Simulation summary

Crystal & Symmetry & Functional & Result \\
\hline
GaY2CaN & P4/mmm, #123 & r²SCAN & solar energy absorption of an opaque layer 56 %; daylight transmission at 10 nm thickness 26 %; hyperbolic window width 0.00 eV; interband ε2 averaged over 800–2500 nm 14 \\
titanium monofluoride & P3m1, #156 & r2SCAN+U+rVV10 & solar energy absorption of an opaque layer 63 %; daylight transmission at 10 nm thickness 50 %; hyperbolic window width 0.00 eV; interband ε2 averaged over 800–2500 nm 7.8 \\
ordered Sr0.5Ca0.5AuSb & P-3m1, #164 & r2SCAN+rVV10 & solar energy absorption of an opaque layer 54 %; daylight transmission at 10 nm thickness 19 %; hyperbolic window width 0.00 eV; interband ε2 averaged over 800–2500 nm 7.8 \\
In4SbAs3 & P-43m & r2SCAN+rVV10 & solar energy absorption of an opaque layer 63 %; daylight transmission at 10 nm thickness 36 %; interband ε2 averaged over 800–2500 nm 2.9 \\
ordered Sr4.5Ca0.5Si3 & I4/m, #87 & r²SCAN & solar energy absorption of an opaque layer 59 %; daylight transmission at 10 nm thickness 26 %; hyperbolic window width 0.00 eV; interband ε2 averaged over 800–2500 nm 7.3 \\
HoAuPb & F-43m & r²SCAN & solar energy absorption of an opaque layer 47 %; daylight transmission at 10 nm thickness 15 %; interband ε2 averaged over 800–2500 nm 14 \\
Nb2Se3 & C2/m & r2SCAN+rVV10 & solar energy absorption of an opaque layer 61 %; daylight transmission at 10 nm thickness 44 %; hyperbolic window width 0.00 eV; interband ε2 averaged over 800–2500 nm 17 \\
Ca2MgAsN & P4/mmm & r²SCAN & solar energy absorption of an opaque layer 72 %; daylight transmission at 10 nm thickness 64 %; hyperbolic window width 0.00 eV; interband ε2 averaged over 800–2500 nm 2.3 \\
Al2Ba3Ge4 & C2/m, #12 & r²SCAN & solar energy absorption of an opaque layer 52 %; daylight transmission at 10 nm thickness 22 %; hyperbolic window width 0.00 eV; interband ε2 averaged over 800–2500 nm 12 \\
RhBiAs & P21/c & r²SCAN & solar energy absorption of an opaque layer 46 %; daylight transmission at 10 nm thickness 14 %; hyperbolic window width 0.00 eV; interband ε2 averaged over 800–2500 nm 23 \\
FeAcPH & P4/nmm, #129 & r²SCAN & solar energy absorption of an opaque layer 61 %; daylight transmission at 10 nm thickness 38 %; hyperbolic window width 0.00 eV; interband ε2 averaged over 800–2500 nm 12 \\
InBaAs & Pnma, #62 & r2SCAN+rVV10 & solar energy absorption of an opaque layer 60 %; daylight transmission at 10 nm thickness 27 %; hyperbolic window width 0.00 eV; interband ε2 averaged over 800–2500 nm 6.8 \\
LiTi2O4 & P2/m & r2SCAN+U & solar energy absorption of an opaque layer 84 %; daylight transmission at 10 nm thickness 94 %; hyperbolic window width 0.00 eV; interband ε2 averaged over 800–2500 nm 4.8 \\
TlCuSe2 & I-42d & r²SCAN & solar energy absorption of an opaque layer 63 %; daylight transmission at 10 nm thickness 52 %; hyperbolic window width 0.00 eV; interband ε2 averaged over 800–2500 nm 15 \\
Cu2BaP4 & Fddd, #70 & r²SCAN & solar energy absorption of an opaque layer 61 %; daylight transmission at 10 nm thickness 30 %; hyperbolic window width 0.00 eV; interband ε2 averaged over 800–2500 nm 7.0 \\
Dy3AlC & Pm-3m & r²SCAN & solar energy absorption of an opaque layer 53 %; daylight transmission at 10 nm thickness 24 %; interband ε2 averaged over 800–2500 nm 19 \\